Simulation summary

cobalt (Co) in P63/mmc, [1-210] step (for a miscut toward (10-10)) on the (10-11) surface, (40-43) vicinal slab, no reconstruction, step height 1 layer, terrace width 17.0 Å, short first interlayer spacing on the terrace, lowest-energy step-edge termination (PBEsol), minimum coordination number 8 at Co | RPBE on rescaled PBEsol geometries (remark: such dipoles came out smaller than the few measured ones) | step dipole moment per repeat unit (positive when it reduces the work function): 0.021 D
Si–Si bond cleavage by water in the Si cluster model Si(SiH3)F2-SiH3 in the aqueous phase, without additional explicit water molecules, etchant 1 mol L⁻¹, direct path (no adduct) | ωB97M-V/C-PCM//B3LYP-D4 (remark: this method missed its lab check) | ΔG(separated reactants → reactant complex) at 25 °C: 9.7 kJ mol⁻¹ | ΔG(TS) relative to separated reactants (Si–O formation, Si–Si scission, H transfer, 25 °C): 141.4 kJ mol⁻¹ | G(product complex) − G(separated reactants) at 25 °C: -107.3 kJ mol⁻¹
aqueous reaction between the OH⁻ anion and SiH(SiH3)2-H (a cluster analogue of silicon) that breaks the Si–H bond, with 2 extra explicit water molecules and 1 M etchant, via an associative route | ωB97M-V/SMD//B3LYP-D4 (remark: this method missed its lab check; the change with temperature is unreliable; rough, as its top isn't a saddle) | Gibbs free energy of activation ΔG‡ at 80 °C for the greatest climb from the reactants or any previously reached minimum: 61.6 kJ mol⁻¹ | common logarithm of the transition-state theory (TST) rate per bond per second in 1 molar etchant at 80 °C: 3.7
gas-phase protolysis Co(tmeda)Cl2 + (CH3)2NNH2 → Co(CH3N(CH3)NH)(tmeda)Cl + HCl, tmeda: tetramethylethylenediamine | collision-limit rate theory on PW6B95-D3(BJ)//ωB97X-D3(BJ) (remark: the same calculation in ωB97M-V missed its lab check on rates; no saddle was found, and the real rate may be far lower) | upper bound on log10(k∞/cm³ molecule⁻¹ s⁻¹) at 100 °C: -27.6 | upper bound on log10(k∞/cm³ molecule⁻¹ s⁻¹) at 200 °C: -24.1 | upper bound on log10(k∞/cm³ molecule⁻¹ s⁻¹) at 300 °C: -21.9 | upper bound on log10(k∞/cm³ molecule⁻¹ s⁻¹) at 400 °C: -20.3
CHOH on the (321) surface of molybdenum precovered with 2.7 CH2CHCH2 species per nm², supercell area of 1.11 nm² | RPBE//rev-vdW-DF2 (remark: the same calculation in rev-vdW-DF2 missed its lab check on clean surfaces) | energy of formation from CH4(g), H2O(g) and H2(g): 2.06 eV | adsorption energy penalty vs. the clean surface (positive = weaker binding): 0.33 eV
low quartz (silicon dioxide), germanium-hydrogen pair (Ge_{Si}–H_{i}), spin-polarized, total moment 0 μB at charge state +1 and 1 μB at charge state 0 | r2SCAN (remark: it has rearranged away from the named sites; one charge is never the lowest (negative U); such energies were too low in their lab check) | E_abs for electron photoemission to the conduction band from q = 0 (vertical): 5.68 eV | Eem for hole capture at q = 0 (vertical, if radiative): 0.93 eV
amorphous In-Ga-O with In:Ga = 3:1, In atom (bonded to 6 O; 3.90 Å from the defect) at an O vacancy holding one H (charge +1; as H on metal; the missing O was bonded to 4 In; nearest metals In at 1.9 Å, In at 2.3 Å, In at 2.6 Å, In at 2.8 Å and In at 3.3 Å) | r2SCAN (remark: not checked against measurements; a learned potential made the glass; without the cell's charged background, about 0.2 eV higher per unit of positive charge; with the core hole its sign may differ) | initial-state In 1s core-level shift (CLS) from the mean In binding energy in the defect-free film: 0.34 eV | initial-state ΔBE(In 1s) vs. the same atom without the defect: 0.10 eV
hydroxylated monoclinic HfO2(-111), with 2.3 terminal OH and 2.3 bridging OH per nm², C atom (bonded to 2 H, N and C) of intact adsorbed HNEtMe, coverage 0.76 per nm² | HSE06 ΔSCF on r2SCAN+rVV10 geometries (remark: not checked against measurements) | core-level C 1s binding-energy shift (relative to C bonded to 2 H, N and C in gaseous HNEtMe): -0.41 eV
wet-etch step in which HF(aq) cleaves the Ga-O bond of Ga(OH)2(H2O)-OZn(OH)(H2O)2 (a cluster standing in for IGZO, ITO or another oxide of In, Ga, Zn or Sn), microsolvated by 3 extra waters, 1 mol/L etchant, metal binds the entering ligand first | PBE0-D3(BJ)/SMD//B3LYP-D4 (remark: this method missed its lab check; the metal has fewer neighbors than in many solids, so may react far more easily than its film; the metal may hold too few waters; ωB97M-V's barriers on metals are below measured ones; forms with a further bridge, which can be much lower, were left out) | Gibbs free energy of activation ΔG‡ at 25 °C for the greatest climb from the reactants or any previously reached minimum: 40.7 kJ mol⁻¹ | common logarithm of the transition-state theory (TST) rate per bond per second in 1 molar etchant at 25 °C: 5.7
interstitial O near the interface of amorphous Al2O3 on amorphous InGaZn4O7, 0.3 Å into the amorphous Al2O3 from interface 2, bonded to 3 Al at charge 0, bonded to 3 Al at charge -2 | HISS (remark: one site in one model; the defect moves or rebonds away from this site; not converged with the cell's size; the same calculation in HSE06 missed its lab check) | 0/-2 trap level above the valence band edge of amorphous InGaZn4O7: 2.21 eV
zinc-blende GaP in F-43m, As migration by the interstitial mechanism, path: the lowest for long-range travel, charge +1 | HSE06 (remark: a rival form or path lies close; not checked against measurements) | lowest principal value of the elastic dipole difference, saddle point minus orientation-averaged ground state (positive = expansive): -8.6 eV | intermediate principal value of the saddle-point elastic dipole tensor relative to the orientation-averaged ground state (positive = expansive): -2.1 eV | highest principal value of the activation elastic dipole tensor (saddle point minus orientation-averaged ground state, positive for expansion): 8.0 eV
a single Al adatom on monolayer 1T-SnS2, unreacted with the surface | rev-vdW-DF2 (remark: the same calculation in r2SCAN+rVV10 missed its lab check; the intact adatom is only metastable) | Eb = E_slab + E_atom − E_slab+atom: 2.72 eV
amorphous Ga-Zn-O with Ga:Zn = 1:5, O atom (bonded to 1 Ga and 3 Zn at 1.92 to 2.11 Å), melt-quench model no. 6, without defects | r2SCAN with semicore states (remark: such values missed their lab check; a learned potential made the glass) | ¹⁷O quadrupole coupling C_Q (eQV_zz/h): -2.87 MHz
adsorbed Ta monomer at a type-B step (triangular microfacet) on Pd(111) | RPBE (remark: the same calculation in r2SCAN+rVV10 missed its lab check on barriers; the adatom is metastable, as it's lower once it enters or rearranges the surface; the slab's magnetism may be an artefact) | energy barrier for hops parallel to the step, at its lower edge: 0.205 eV
indium(III) phosphide (InP) in F-43m, primary knock-on phosphorus atom, one simulation of a primary knock-on atom with 4 bonds to indium, 0 K cell of 144 atoms, launched with 17.2 eV roughly 3° off [-1-1-1] and 3° from head-on toward a bonded neighbor, launch line passing 0.1 Å from the indium atom 2.5 Å ahead | r2SCAN molecular dynamics (remark: may be off, as a trajectory didn't conserve energy well) | recoil atom displacement after 435.34 fs: 2.64 Å | recoil atom displacement after 650.77 fs: 1.19 Å | recoil atom displacement after 976.09 fs: 0.67 Å
pristine TiC(100), ordered monolayer of the thiol C18H38S (R-SH → RS* + ½ H2, R = octadecyl), surface density 5.36 molecules per nm², 1 in each cell | r2SCAN+rVV10 on rev-vdW-DF2 geometries (remark: this kind of calculation missed its lab check; such changes were mostly too negative) | work function difference (coated minus uncoated): -2.22 eV